Simulation summary

Task: estimate the DFT (r2SCAN) result for Ti3CuZn12 [P4/mmm] (remark: metallic, and in good metals electrons carry most of the heat).
Answer: bulk over shear modulus 1.83, longitudinal sound speed 5.19 km/s, transverse sound speed 2.92 km/s, mean sound speed 3.24 km/s, Debye temperature 399 K and minimum lattice thermal conductivity 1.0 W/(m K)

Task: estimate the DFT (r2SCAN) result for CaAg$_{2}$V$_{4}$O$_{12}$ [P4/nbm, No. 125].
Answer: bulk over shear modulus 2.66, longitudinal sound speed 4.90 km/s, transverse sound speed 2.45 km/s, mean sound speed 2.75 km/s, Debye temperature 340 K and minimum lattice thermal conductivity 0.94 W/(m K)